Calculated properties

| Crystal | Case | Method | Remark | Energy of the heaped or upright form less the flat-lying form [eV] |
|---|---|---|---|---|
| a 2-atom Zn cluster on monolayer 1T-HfS2 | unreacted with the surface | r2SCAN+rVV10 | this method missed its lab check | -0.05 |
| a 5-atom Au cluster on bare RuO2(110) | unreacted with the surface | RPBE | the same calculation in r2SCAN+rVV10 missed its lab check; the slab's magnetism may be an artefact | -0.06 |